DFT results

r2SCAN gives monoclinic Ge$_{2}$PdPt in #11 a stiffness coefficient c$_{46}$ of -2.0 GPa.
r2SCAN+rVV10 predicts that monoclinic Cl$_{4}$ErNa in #13 has a stiffness coefficient c$_{44}$ of 11.4 GPa, a stiffness coefficient c$_{55}$ of 11.9 GPa, a stiffness coefficient c$_{66}$ of 15.0 GPa, a stiffness coefficient c$_{15}$ of 4.4 GPa, a stiffness coefficient c$_{25}$ of -0.9 GPa and a stiffness coefficient c$_{35}$ of 6.9 GPa.
r2SCAN gives orthorhombic Mo$_{3}$VW in #63 a stiffness coefficient c$_{44}$ of 94.8 GPa, a stiffness coefficient c$_{55}$ of 164 GPa and a stiffness coefficient c$_{66}$ of 94.6 GPa.
r2SCAN gives monoclinic CoP$_{2}$PdZr$_{4}$ in #6 a stiffness coefficient c$_{11}$ of 273 GPa, a stiffness coefficient c$_{12}$ of 110 GPa, a stiffness coefficient c$_{13}$ of 92.9 GPa, a stiffness coefficient c$_{22}$ of 237 GPa, a stiffness coefficient c$_{23}$ of 124 GPa and a stiffness coefficient c$_{33}$ of 212 GPa.
r2SCAN+rVV10 predicts that orthorhombic BiCa$_{3}$Te in #64 has a stiffness coefficient c$_{11}$ of 48.7 GPa, a stiffness coefficient c$_{12}$ of 19.1 GPa, a stiffness coefficient c$_{13}$ of 26.4 GPa, a stiffness coefficient c$_{22}$ of 82.1 GPa, a stiffness coefficient c$_{23}$ of 17.9 GPa and a stiffness coefficient c$_{33}$ of 73.7 GPa.
r2SCAN+rVV10 gives monoclinic NbS$_{4}$Sc in #12 a stiffness coefficient c$_{46}$ of -17.3 GPa.
r2SCAN+rVV10 predicts that trigonal Mo$_{3}$S$_{4}$Se$_{4}$W in #156 has a stiffness coefficient c$_{11}$ of 214 GPa, a stiffness coefficient c$_{12}$ of 51.3 GPa, a stiffness coefficient c$_{13}$ of 10.8 GPa, a stiffness coefficient c$_{33}$ of 49.1 GPa, a stiffness coefficient c$_{44}$ of 15.9 GPa and a stiffness coefficient c$_{14}$ of 0.0 GPa.
r2SCAN gives cubic Cu$_{7}$O$_{12}$Y in #204 a stiffness coefficient c$_{11}$ of 347 GPa, a stiffness coefficient c$_{12}$ of 142 GPa and a stiffness coefficient c$_{44}$ of 95.6 GPa.
r2SCAN+rVV10 predicts that monoclinic C$_{12}$H$_{8}$CoN$_{4}$ in #15 has a stiffness coefficient c$_{46}$ of 0.7 GPa.
r2SCAN gives BaZnGe in P63/mmc a stiffness coefficient c$_{11}$ of 99.0 GPa, a stiffness coefficient c$_{12}$ of 20.3 GPa, a stiffness coefficient c$_{13}$ of 24.9 GPa, a stiffness coefficient c$_{33}$ of 74.5 GPa and a stiffness coefficient c$_{44}$ of 30.5 GPa.
r2SCAN gives monoclinic Au$_{2}$Ni$_{4}$Sn$_{7}$ in #12 a stiffness coefficient c$_{11}$ of 155 GPa, a stiffness coefficient c$_{12}$ of 80.2 GPa, a stiffness coefficient c$_{13}$ of 71.1 GPa, a stiffness coefficient c$_{22}$ of 156 GPa, a stiffness coefficient c$_{23}$ of 66.4 GPa and a stiffness coefficient c$_{33}$ of 188 GPa.
r2SCAN gives Sr2Cu4Al5 in Fmmm a stiffness coefficient c$_{11}$ of 129 GPa, a stiffness coefficient c$_{12}$ of 42.3 GPa, a stiffness coefficient c$_{13}$ of 76.0 GPa, a stiffness coefficient c$_{22}$ of 82.3 GPa, a stiffness coefficient c$_{23}$ of 42.1 GPa and a stiffness coefficient c$_{33}$ of 86.4 GPa.
r2SCAN predicts that CaYNi2Si4 in Amm2 has a stiffness coefficient c$_{11}$ of 225 GPa, a stiffness coefficient c$_{12}$ of 49.8 GPa, a stiffness coefficient c$_{13}$ of 99.3 GPa, a stiffness coefficient c$_{22}$ of 179 GPa, a stiffness coefficient c$_{23}$ of 76.4 GPa and a stiffness coefficient c$_{33}$ of 191 GPa.
r2SCAN predicts that Sr2CuZnO2Se2 in P3m1 has a stiffness coefficient c$_{11}$ of 109 GPa, a stiffness coefficient c$_{12}$ of 55.1 GPa, a stiffness coefficient c$_{13}$ of 39.2 GPa, a stiffness coefficient c$_{33}$ of 85.8 GPa, a stiffness coefficient c$_{44}$ of 27.5 GPa and a stiffness coefficient c$_{14}$ of -1.4 GPa.
r2SCAN+rVV10 predicts that triclinic C$_{7}$H$_{5}$NO$_{5}$ in #2 has a stiffness coefficient c$_{24}$ of 14.0 GPa, a stiffness coefficient c$_{25}$ of -5.9 GPa, a stiffness coefficient c$_{26}$ of -13.2 GPa, a stiffness coefficient c$_{34}$ of 14.4 GPa, a stiffness coefficient c$_{35}$ of 5.6 GPa and a stiffness coefficient c$_{36}$ of -1.0 GPa.
r2SCAN predicts that Ba3AgAu2 in Cmmm has a stiffness coefficient c$_{11}$ of 50.1 GPa, a stiffness coefficient c$_{12}$ of 25.4 GPa, a stiffness coefficient c$_{13}$ of 22.2 GPa, a stiffness coefficient c$_{22}$ of 51.4 GPa, a stiffness coefficient c$_{23}$ of 22.6 GPa and a stiffness coefficient c$_{33}$ of 54.5 GPa.
r2SCAN predicts that triclinic Ag$_{2}$F$_{8}$IrPd in #2 has a stiffness coefficient c$_{11}$ of 34.8 GPa, a stiffness coefficient c$_{12}$ of 31.7 GPa, a stiffness coefficient c$_{13}$ of 27.9 GPa, a stiffness coefficient c$_{22}$ of 48.9 GPa, a stiffness coefficient c$_{23}$ of 36.2 GPa and a stiffness coefficient c$_{33}$ of 86.1 GPa.
r2SCAN gives CuAu4Ga in Cmmm (remark: elastically unstable) a stiffness coefficient c$_{11}$ of 188 GPa, a stiffness coefficient c$_{12}$ of 146 GPa, a stiffness coefficient c$_{13}$ of 97.5 GPa, a stiffness coefficient c$_{22}$ of 153 GPa, a stiffness coefficient c$_{23}$ of 146 GPa and a stiffness coefficient c$_{33}$ of 188 GPa.
r2SCAN+rVV10 gives Ba5P4 in Cmce a stiffness coefficient c$_{11}$ of 75.4 GPa, a stiffness coefficient c$_{12}$ of 19.7 GPa, a stiffness coefficient c$_{13}$ of 21.2 GPa, a stiffness coefficient c$_{22}$ of 75.5 GPa, a stiffness coefficient c$_{23}$ of 21.7 GPa and a stiffness coefficient c$_{33}$ of 73.1 GPa.
r2SCAN gives orthorhombic B$_{4}$Ir$_{2}$Rh$_{3}$Y$_{2}$ in #69 a stiffness coefficient c$_{11}$ of 421 GPa, a stiffness coefficient c$_{12}$ of 108 GPa, a stiffness coefficient c$_{13}$ of 114 GPa, a stiffness coefficient c$_{22}$ of 324 GPa, a stiffness coefficient c$_{23}$ of 145 GPa and a stiffness coefficient c$_{33}$ of 416 GPa.
r2SCAN gives cubic Ag$_{6}$CaO$_{8}$ in #225 a stiffness coefficient c$_{11}$ of 136 GPa, a stiffness coefficient c$_{12}$ of 96.5 GPa and a stiffness coefficient c$_{44}$ of 25.9 GPa.
r2SCAN gives GdPd2Si in Pnma a stiffness coefficient c$_{11}$ of 179 GPa, a stiffness coefficient c$_{12}$ of 109 GPa, a stiffness coefficient c$_{13}$ of 100 GPa, a stiffness coefficient c$_{22}$ of 225 GPa, a stiffness coefficient c$_{23}$ of 93.7 GPa and a stiffness coefficient c$_{33}$ of 181 GPa.
r2SCAN gives ErPd2Si in Pnma a stiffness coefficient c$_{11}$ of 196 GPa, a stiffness coefficient c$_{12}$ of 116 GPa, a stiffness coefficient c$_{13}$ of 108 GPa, a stiffness coefficient c$_{22}$ of 248 GPa, a stiffness coefficient c$_{23}$ of 95.5 GPa and a stiffness coefficient c$_{33}$ of 199 GPa.
r2SCAN+rVV10 gives Ba5Bi2OSe in P4/mmm a stiffness coefficient c$_{11}$ of 70.5 GPa, a stiffness coefficient c$_{12}$ of 20.3 GPa, a stiffness coefficient c$_{13}$ of 19.6 GPa, a stiffness coefficient c$_{33}$ of 69.0 GPa, a stiffness coefficient c$_{44}$ of 17.5 GPa and a stiffness coefficient c$_{66}$ of 24.2 GPa.
r2SCAN gives monoclinic Mo$_{7}$W$_{5}$ in #12 a stiffness coefficient c$_{11}$ of 472 GPa, a stiffness coefficient c$_{12}$ of 180 GPa, a stiffness coefficient c$_{13}$ of 225 GPa, a stiffness coefficient c$_{22}$ of 518 GPa, a stiffness coefficient c$_{23}$ of 180 GPa and a stiffness coefficient c$_{33}$ of 473 GPa.
r2SCAN+rVV10 gives monoclinic CeCs$_{2}$Sc$_{2}$Se$_{6}$ in #12 a stiffness coefficient c$_{44}$ of 15.1 GPa, a stiffness coefficient c$_{55}$ of 14.6 GPa, a stiffness coefficient c$_{66}$ of 22.6 GPa, a stiffness coefficient c$_{15}$ of -6.0 GPa, a stiffness coefficient c$_{25}$ of 7.6 GPa and a stiffness coefficient c$_{35}$ of 0.3 GPa.
r2SCAN predicts that monoclinic BNa$_{3}$O$_{3}$ in #14 has a stiffness coefficient c$_{44}$ of 28.1 GPa, a stiffness coefficient c$_{55}$ of 30.3 GPa, a stiffness coefficient c$_{66}$ of 24.3 GPa, a stiffness coefficient c$_{15}$ of -4.5 GPa, a stiffness coefficient c$_{25}$ of 10.2 GPa and a stiffness coefficient c$_{35}$ of -5.3 GPa.
r2SCAN+U gives triclinic Cu$_{5}$H$_{2}$Mn$_{2}$O$_{18}$P$_{4}$ in #2 a stiffness coefficient c$_{45}$ of 2.1 GPa, a stiffness coefficient c$_{46}$ of 7.3 GPa and a stiffness coefficient c$_{56}$ of -8.5 GPa.
r2SCAN gives orthorhombic RuSiTa in #62 a stiffness coefficient c$_{44}$ of 131 GPa, a stiffness coefficient c$_{55}$ of 132 GPa and a stiffness coefficient c$_{66}$ of 126 GPa.
r2SCAN+rVV10 gives monoclinic CdS$_{2}$O$_{3}$·2H$_{2}$O in #14 a stiffness coefficient c$_{46}$ of 0.8 GPa.
r2SCAN predicts that rhombohedral CaO$_{3}$Zr in #148 has a stiffness coefficient c$_{15}$ of 11.8 GPa.
r2SCAN predicts that orthorhombic HKO$_{6}$PV in #61 has a stiffness coefficient c$_{44}$ of 12.6 GPa, a stiffness coefficient c$_{55}$ of 12.6 GPa and a stiffness coefficient c$_{66}$ of 12.9 GPa.